First-principles data

r2SCAN-D4//ωB97X-D3(BJ) predicts that e + SnF₂Cl₂ → F + SnFCl₂+ + 2e (dissociative ionization, gas phase) (remark: not checked against measurements) has a thermochemical onset at 0 K of 13.67 eV. HSE06 gives interstitial H in amorphous In-Zn oxide (In:Zn = 1:5) (mean over 6 sites with 1 In + 2 Zn around the hydroxyl's O) (remark: a learned potential made the glass; not checked against measurements) a lowest barrier for a single proton hop to another O in the +1 charge state of 0.72 eV. harmonic transition-state theory on r2SCAN+rVV10//rev-vdW-DF2 gives the surface reaction SiI(ads) → I(ads) + Si(ads) on Si-terminated C54-phase TiSi₂(111) (remark: the same calculation in rev-vdW-DF2 missed its lab check on barriers; the surface itself rearranges; the saddle is mainly another motion than the bond's breaking) a log10(k_rev/s⁻¹) at 300 °C, per site at unit coverages of 7.1. PBEsol on HSE06 geometries gives a silicon self-interstitial (Siᵢ) in beta-trisilicon tetranitride (charge +1, spin 1/2, about S6 symmetry, nucleus: N with 3 Si at 1.73 to 1.74 Å, 3.25 Å from the atom with the most spin, mean of 6 alike) an a_iso(¹⁴N) of 2.36 MHz, a nitrogen-14 anisotropic hyperfine parameter (A∥ − a)/2 of 0.74 MHz, a ¹⁴N NQCC of -2.19 MHz and an integrated spin magnetization in the atom's Voronoi volume of 0.023 electrons. r2SCAN+rVV10 gives the reaction Si-O + H2S → Si-SH + H-O of one molecule with one Si-O bond in amorphous-phase SiO₂ (attack on Si bonded to 4 O, cleaving one typical 1.62 Å bond to O that bridges 2 Si at 128°) (remark: this method missed its lab check on reaction energies; a learned potential made the glass) a reaction energy relative to the gas-phase molecule and the pristine glass (negative = exothermic) of 1.35 eV. optB86b-vdW predicts that a 6-layer stack of InSe in AbbA BccB CaaC AbbA BccB CaaC stacking (atomic planes listed from the bottom, A/B/C for anions and a/b/c for cations) (remark: not checked against measurements) has a lattice constant (fixed at the monolayer value) of 4.022 Å, an interlayer binding energy per interface of 18.84 meV Å⁻², an electrostatic potential difference (vacuum above minus vacuum below) of -31.3 mV and a vertical electric polarisation P_2D (upwards taken as positive) of -0.277 pC/m. a mean-field microkinetic model on RPBE//rev-vdW-DF2 (worse than guessing on published processes) predicts that thermal ALD, film: NiSi, starting surface: NiSi(111), mixed Ni/Si termination, pulse sequence: Ni(CO)₄, SiH₂Cl₂ (doses: 10 Pa for 2 s then 100 Pa for 10 s, with 5 s purges) (remark: this model missed its lab check; growth from the precursor alone may be false; the model has no sink for the precursor's carbon, so any that stays limits growth; no growth of NiSi; that may be false, as this functional puts deposition too far uphill) has a net growth per cycle (GPC) of Ni at 100 °C of 0.00 atoms/nm², a net growth per cycle (GPC) of Si at 100 °C of 0.00 atoms/nm², a net growth per cycle (GPC) of Ni at 200 °C of 0.00 atoms/nm², a net growth per cycle (GPC) of Si at 200 °C of 0.00 atoms/nm², a net growth per cycle (GPC) of Ni at 300 °C of 0.00 atoms/nm² and a net growth per cycle (GPC) of Si at 300 °C of 0.00 atoms/nm². HSE06 predicts that the boron–vacancy pair (VSi–BSi) in c-elemental silicon (defect charge -1, total spin 1, approximate point group C3v) (remark: such values missed their lab check; not corrected for spin contamination) has a spin-spin contribution to the zero-field splitting D of 822 MHz and a magnitude of the spin-spin contribution to the fine-structure parameter E of 0.00 MHz. RPBE on rescaled r2SCAN geometries predicts that the Mn-Mn pair (Mn on Co's site) in Co (space group Fm-3m) (108-site supercell, 3.52 Å apart, on lattice sites 3.51 Å apart, sharing 4 host neighbours, parallel moments) (remark: the same calculation in r2SCAN missed its lab check on indium's pairs in Cu and Ag) has a binding energy Eb (positive values indicate an attractive interaction) of -0.026 eV. scalar-relativistic r2SCAN gives a free pair of neutral zinc and lanthanum atoms (lowest electronic state located, positive if the negative end points away from La) a permanent dipole moment (PDM) at R = 0.3 Å of 1.54 D, a permanent dipole moment (PDM) at R = 0.35 Å of 1.19 D, a permanent dipole moment (PDM) at R = 0.4 Å of 0.70 D, a permanent dipole moment (PDM) at R = 0.45 Å of -0.04 D, a permanent dipole moment (PDM) at R = 0.5 Å of -1.17 D and a permanent dipole moment (PDM) at R = 0.6 Å of 2.91 D. HSE06-D3(BJ)//r2SCAN+rVV10 with a ωB97M-V cluster correction predicts that the reaction H(g) + Cl* → HCl(g) (abstraction by a radical) at a surface Ge atom next to Ge on Cl-covered Si(001)-2×1 (A = 2.36 nm² per surface cell) (remark: not checked against measurements) has a reactant adsorption energy (negative if bound) of 0.01 eV, a reaction energy ΔE, separated reactants → separated products of -0.90 eV, a reaction energy excluding product desorption (separated reactants to adsorbed products) of -1.18 eV and a product desorption energy of 0.28 eV. ωB97M-V/SMD//B3LYP-D4 gives the second transition state in the aqueous oxidation of the Si-As bond of Si(OH)3-AsH2 (a cluster model of arsenic-doped silicon) by HO2⁻ (3 further explicit waters, etchant at 1 mol/L, multistep oxidation; at this point: As-O forms, Si-As breaks, O-O breaks and H transfer) a Wiberg bond index (WBI) for the Si-As bond to the departing group of 0.53, an IAO partial charge of the central Si of 1.71 e and an IAO charge q(As) of the leaving atom of -0.32 e.